DFT results

At the learned potential, on a structure that it relaxed and DFT didn't level, the (001) V3Zn2Al7 surface (P4/mmm) shows an adsorption energy of atomic hydrogen with the structure optimized and evaluated by a machine-learning potential of -0.34 eV.